## amorphous InGaZnO4, O atom (neighbours Ga at 1.94 Å (which has 5 O), In at 2.28 Å (6 O), In at 2.33 Å (5 O), Zn at 2.34 Å (5 O), In at 2.43 Å (6 O)), pristine structure from quench run 6, 1 eV line broadening, absolute energy scale set by the measured peak of ZnO
r²SCAN with a full core hole results
remark: not checked against measurements; a learned potential made the glass
O K-edge absorption intensity at the top of peak 1 of 3 (as a cross section): 1.00 Mb
oxygen K-edge photoabsorption cross section at peak 2 of 3: 0.97 Mb
oxygen K-edge X-ray absorption cross section at peak 3 of 3: 0.97 Mb